Calculated properties

crystal, space group, case, theory, remark, result
amorphous oxide with a metal composition of In:Ga:Zn = 3:2:1, -, "Zn atom (neighbours O at 1.93, 1.99, 2.01 and 2.06 Å; nearest metal Ga at 2.86 Å), pristine structure from quench run 4", LAK ΔSCF on r2SCAN geometries, not checked against measurements; a learned potential made the glass, Zn 2p core-level binding energy shift relative to the Zn average in the defect-free film 0.12 eV
the aqueous cleavage of the Ge-Ge bond of GeH3-GeH3 (a cluster model of germanium) by water (helped by NH3), -, "3 further explicit waters, etchant at 1 mol/L, direct path with no adduct", r2SCAN-D4/SMD//B3LYP-D4, this method missed its lab check; ωB97M-V's barriers for Ge and SiGe are far above those from measured etch rates, Gibbs free energy barrier at 25 °C (largest rise from the reactants or any preceding minimum) 119.8 kJ mol⁻¹; common logarithm of the transition-state theory (TST) rate per bond per second in 1 molar etchant at 25 °C -8.2
unsupported 10-cation-layer (111) slab cleaved from ferroelectric o-HfO₂ (Pca21), -, "polarization along c, 1 F⁻ adsorbed on the positive surface and 1 O replaced by F on the negative surface per 45 Å² cell", r2SCAN+rVV10, not checked against measurements, "(d_7,8 − d_bulk)/d_bulk for cation planes numbered from the +P face 0.0 %; (d_8,9 − d_bulk)/d_bulk for cation planes numbered from the +P face 0.2 %; (d_9,10 − d_bulk)/d_bulk for cation planes numbered from the +P face -0.4 %"
clean GaAs(110), -, "Cl atom (in Cl3Si; bonded to Si; one of 6 alike) of the adsorbed product of the step Si2Cl6 → SiCl3* + SiCl3* (SiCl3 = trichlorosilyl), adsorption density 0.74 nm⁻²", r2SCAN+rVV10, the product may have lower forms, d_Cl-Si 2.13 angstrom; z coordinate relative to the highest non-hydrogen atom of the slab without adsorbate 1.7 angstrom
the reaction Rh(hfac)(CO)2* → Rh(CF3C(O)CC(CF3)O)(CO)2* + H* on Rh(111) precovered with 11.4 Al per nm², -, "1.57 nm² cell, hfac: hexafluoroacetylacetonate", r2SCAN+rVV10//rev-vdW-DF2, "the same calculation in rev-vdW-DF2 missed its lab check on clean surfaces' barriers; the layer has a lower arrangement that the search missed; the surface itself rearranges; the layer rearranges into a higher form than its reference, and a lower one may exist; the search may have missed a lower arrangement of the layer; the slab's lower magnetic state isn't used", transition-state energy referenced to the vapor-phase reactant -3.78 eV
bare (0001)-oriented Ru, -, "band of the rock of CH3 bonded to Si (the higher in wavenumber of 2 such; one mode per cell) at the reacting site after the step SiMe3* → SiMe2* + Me* (earlier: SiMe3(NMe2) dissociates at its bond to NMe2), cell area 1.0 nm²", r2SCAN+rVV10, such values missed their lab check in r2SCAN+rVV10; the product may have lower forms, vibrational frequency in the harmonic approximation 829 cm^-1; harmonic wavenumber with deuterium substituted for hydrogen 677 cm^-1
single Hf atom adsorbed on monolayer MoTe₂, -, -, PBEsol, "the same calculation in r2SCAN+rVV10 missed its lab check on metal adatoms; a closer site of lower spin may have been missed; the adatom is metastable, as it's lower once it enters or rearranges the surface", adatom binding energy relative to the free atom (negative = bound) -2.392 eV
amorphous oxide with a metal composition of In:Ga:Zn = 1:2:1, -, "O atom (neighbours Ga at 1.83 Å (which has 3 O), Ga at 1.85 Å (5 O), Ga at 1.89 Å (5 O); 2.56 Å from the defect) at an O vacancy holding two H (charge 0; as two H on metals; the missing O was bonded to 2 Ga and 1 Zn; nearest metals Zn at 1.7 Å, Ga at 1.9 Å, Ga at 2.1 Å, Ga at 3.1 Å and Zn at 3.3 Å)", r2SCAN, such values missed their lab check; a learned potential made the glass, NQCC C_Q for ¹⁷O 4.89 MHz; EFG tensor asymmetry 0.38
the aqueous cleavage of the Ge-H bond of Ge(GeH3)3-H (a cluster model of germanium) by NH2O⁻, -, "3 further explicit waters, etchant at 1 mol/L, direct path with no adduct", ωB97M-V/SMD//B3LYP-D4, this method missed its lab check; ωB97M-V's barriers for Ge and SiGe are far above those from measured etch rates, "gas-phase electronic component of the free-energy barrier at 25 °C 49.4 kJ mol⁻¹; implicit solvation term in ΔG‡ (25 °C) 34.4 kJ mol⁻¹; zero-point energy contribution to the Gibbs free energy of activation at 25 °C -10.2 kJ mol⁻¹; finite-temperature enthalpy correction to the Gibbs free energy barrier (without ZPVE) at 25 °C 5.1 kJ mol⁻¹; entropic component of the activation free energy (−TΔS, 25 °C) 44.0 kJ mol⁻¹"
Co atom dissolved interstitially in amorphous LaAlO₃, -, "net charge +2, mean of per-cell minimum-energy sites", r2SCAN, this method missed its lab check; a learned potential made the glass, NN distance around Co 1.96 angstrom
monolayer AgLaP₂Se₆ with a CuInP₂S₆-type structure, -, "relaxed from a polar start, dipole down", r2SCAN, the same calculation in r2SCAN+rVV10 missed its lab check, z_cation − z_mid 0.756 angstrom
amorphous In-Ga oxide (In:Ga = 1:5), -, "In atom (bonded to 5 O; 3.56 Å from the defect) at an O vacancy (charge 0; the missing O was bonded to 1 In and 2 Ga; nearest metals Ga at 1.5 Å, In at 1.8 Å, Ga at 2.3 Å, Ga at 3.2 Å and Ga at 3.4 Å)", r2SCAN, not checked against measurements; a learned potential made the glass; with the core hole its sign may differ, "initial-state In 1s core-level shift (CLS) from the mean In binding energy in the defect-free film 0.16 eV; ΔEB(In 1s, initial state) with respect to the same site in the defect-free cell -0.25 eV"
bixbyite indium sesquioxide, -, "defect pair of a C atom occupying an O lattice site and a Sn atom occupying an In lattice site (CO–SnIn), most stable configuration of each charge state", DD-r2SCAN, the supercell may bias an open shell's anisotropy; not checked against measurements, "lower bound over defect orientations of the formation energy change per unit tensile biaxial strain in the (001) plane, defect charge 0 -61 meV/%; maximum dE_f/dε over defect orientations for biaxial tensile strain in the (001) plane, charge state 0 -1 meV/%; minimum ∂E_form/∂ε over orientations, uniaxial tension along [110] with lateral relaxation, charge state 0 -29 meV/%; strain derivative of the defect formation energy for uniaxial stress along [110] (tensile strain positive), charge state 0, maximum over defect orientations 4 meV/%"
aqueous-phase Si–O bond rupture by OH⁻ in a strained SiO₂ model (Si(OH)₂-O unit of the Si(OH)₂O(SiH₂O) ring), -, "with 3 extra explicit solvent waters and 1 molar etchant, a second alternative (associative) to the lowest-lying pathway found", DLPNO-CCSD(T)/CBS//B3LYP-D4 plus ωB97M-V/SMD solvation, this method missed its lab check, Gibbs free energy barrier at 25 °C (largest rise from the reactants or any preceding minimum) 48.6 kJ mol⁻¹
the reaction HCOOH* → HCOO* + H* on Ir(211) precovered with 1.6 hfac per nm², -, "1.82 nm² cell, hfac: hexafluoroacetylacetonate", harmonic transition-state theory on rev-vdW-DF2, this method missed its lab check on clean surfaces' barriers; any barrier to entering the layer is left out, decadic logarithm of the reactive sticking coefficient at 300 °C in the absence of blocking by the layer 0.0
AlSb, F-43m, Re on Al's site, DD-RSH-CAM, "spin-orbit coupling matters here, and is left out; less sure for a partly filled d or f shell", transition level ε(1+/0) measured from the VBM 0.36 eV; transition level ε(1+/0) measured down from the CBM 1.43 eV; transition level ε(0/1−) measured from the VBM 1.40 eV; transition level ε(0/1−) measured down from the CBM 0.40 eV